Calculations on O on C's site next to Ti on Si's site in 4H-SiC [P63mc] (4H polytype, charge -1, spin 1/2, on the hexagonal site of C and the quasi-cubic site of Si, about Cs symmetry, nucleus: Si with 4 C at 1.84 to 1.91 Å, 3.34 Å from the atom with the most spin, mean of 2 alike) with PBEsol on HSE06 geometries (remark: the isotropic part lacks core polarization) yield an A$_{iso}$(²⁹Si) of -15.5 MHz and an anisotropic part b of the silicon-29 hyperfine interaction (where A∥ = a + 2b) of -0.43 MHz.
With LAK on r2SCAN geometries, we obtain for a Ga atom (neighbours O at 1.86, 1.89 and 1.95 Å; nearest metal Ga at 3.07 Å; 1.87 Å from the defect) with the most spin in its sphere at an O vacancy (charge +1; the missing O was bonded to 3 Ga; nearest metals Ga at 1.9 Å, Ga at 2.1 Å, Ga at 2.9 Å, Ga at 3.0 Å and Zn at 3.5 Å) in a-Ga-Zn-O (cation ratio Ga:Zn = 5:1) (remark: a learned potential made the glass; this form is never the stable one in HSE06) a s-channel spin population in the atom's projector augmented-wave sphere of 0.136 electrons, a n$_p$↑ − n$_p$↓ within the atomic PAW sphere of 0.107 electrons and a d-projected spin population within the atomic PAW sphere of 0.003 electrons.
Calculations on SF6 adsorbed on GaN(0001), with NH2 on three in four of the top Ga atoms and NH3 on the rest (coverage 0.95 per nm², intact) with HSE06-D3//r2SCAN+rVV10 (remark: not checked against measurements; the slab has an unscreened polarization field) yield an E$_{ad}$ (negative values indicate attraction to the surface) of -0.20 eV.
With HISS, we obtain for Hg on Mg's site in MgO [Fm-3m] (net spin 1 μB at charge +1 and 0 μB at charge 0) (remark: such values missed their lab check) a luminescence band width at 0 K for capture of an electron by the defect with charge +1 of 0.74 eV.
Calculations on adsorbed CF$_3$CO on Ir(100) with r2SCAN+rVV10//rev-vdW-DF2 (remark: the same calculation in rev-vdW-DF2 missed its lab check) yield a formation energy referenced to gas-phase H$_2$O, CH$_4$, HF and H$_2$ of 3.20 eV.
Calculations on one Sn atom on free-standing monolayer 1H-MoTe2 with one Mo vacancy (where it lands, in a periodic sheet of 62 atoms) with HSE06+rVV10 on r2SCAN+rVV10 geometries yield an E$_{HOMO}$ − E$_{vac}$ (atom side) of -5.10 eV and an ε$_{LUMO}$ relative to E$_{vac}$ on the atom's side of -4.36 eV.
Calculations on a Pt-on-Ge substitution (Pt$_{Ge}$) in ordered GeSe$_{0.75}$S$_{0.25}$ [P-1] (ordered alloy, Wyckoff 2i, site coordination 1 S + 2 Se, d$_{avg}$ = 2.53 Å) with r2SCAN+rVV10 with HSE06 band edges (remark: spin-orbit coupling matters here, and is left out; less sure for a partly filled d or f shell) yield an E(+/0) - E$_{VBM}$ of 0.19 eV, an E$_{CBM}$ - E(+/0) of 1.26 eV, an E(0/2-) - E$_{VBM}$ of 0.69 eV and an E$_{CBM}$ - E(0/2-) of 0.76 eV.
Calculations on the band of the antisymmetric deformation of CH3 bonded to Si (2 modes per cell) at the reacting site after the step SiHMe3 → SiMe3* + H* on clean Mo(110) (cell area 1.1 nm²) with rev-vdW-DF2 (remark: such values missed their lab check in r2SCAN+rVV10; the product may have lower forms) yield an intensity-weighted centroid of the harmonic frequencies of 1400 cm⁻¹.
Calculations on an ordered monolayer of the carboxylic acid C3H6O2 (R-COOH → RCOO* + H*, R = ethyl, H* on a surface anion) on uncoated rutile-phase SnO$_2$(110) (4.66 molecules/nm², 2 per cell) with r2SCAN+rVV10 on rev-vdW-DF2 geometries (remark: this kind of calculation missed its lab check; sensitive to the slab's thickness; such changes were mostly too negative; not every molecule is bonded to the surface; protons moved, so the layer isn't quite the equation's product) yield a surface-dipole contribution to the work function change on coating (vacuum-level step, no band bending) of -2.51 eV.
With RPBE//r2SCAN+rVV10, we obtain for the reaction W(CO)6 → W(CO)5* + CO* (dissociative adsorption) on clean Au(111) (1.16 nm² surface cell) (remark: r2SCAN+rVV10 missed its lab check on barriers; a barrierless path may exist) an activation energy with respect to the adsorbed reactant of 1.88 eV, a ΔE‡ measured from the infinitely separated reactants of 2.27 eV, an E$_a$,rev of 0.64 eV and an energetic span of the reaction path (largest rise from any state to a later one) of 2.27 eV.
Calculations on a Mo-on-Al substitution (Mo$_{Al}$) in Ru$_2$Al$_3$ [I4/mmm] (most stable of the symmetry-inequivalent sites) with RPBE on r2SCAN geometries (remark: not checked against measurements) yield a heat of solution of molybdenum (references: bulk Mo and bulk Al) of 1.18 eV.
Calculations on a Mo-on-Zr substitution (Mo$_{Zr}$) in monoclinic ZrO$_2$ with DD-RSH-CAM yield a ZPL energy for electron capture by the +1 charge state of 3.23 eV, a lattice relaxation energy for electron capture by the +1 charge state of 1.16 eV, an avg. phonon energy (e⁻ capture at q = +1) of 82 meV, a HR factor S, lower limit (e⁻ capture, charge state +1) of 14.2, a classical electron capture barrier ΔE$_b$ (initial charge +1) of 0.92 eV and a PL peak position for radiative electron capture by the +1 charge state of 2.07 eV.
Calculations on boron interstitial in amorphous W$_{36}$Si$_{14}$N$_{50}$ (relaxed from the largest voids, site-averaged) with PBEsol on r2SCAN geometries (remark: not checked against measurements; a learned potential made the glass; the glass settled further at some sites) yield a formation energy in the B-rich limit (bulk B reference) of -0.70 eV.
Calculations on the Si-H pair (Si$_{N}$–H$_{i}$) in beta-Si$_3$N$_4$ (N site with 3 Si ligands, mean bond length 1.74 Å, net spin moment 1 μB when the charge is +1 and 0 μB when it is 0) with HISS (remark: one charge is never the lowest (negative U)) yield a generalised configuration coordinate offset ΔQ between the +1 and 0 charge states of 2.69 amu^½ Å and a maximum displacement of any atom between the q = +1 and q = 0 geometries of 0.38 Å.
With HSE06, we obtain for Ta on W's site in free-standing monolayer WSe2 (2H) under 4% biaxial tension (remark: such sites, shapes and spins missed their lab check) a nearest-neighbor Ta–Se distance in charge state -1 of 2.59 Å and a Bader charge of the Ta atom in charge state -1 of 1.69 e.
Calculations on the Σ5 (210)[001] symmetric tilt grain boundary in L12 Al3Sc (pulled perpendicular to the grain boundary at 0 K with the cross-sectional lattice fixed, 56 sites, minimum width 4.1 Å, boundaries spaced 13 Å) with PBEsol (remark: not checked against measurements) yield a change in ideal tensile strength relative to the perfect crystal pulled the same way in its primitive cell of -21.9 %.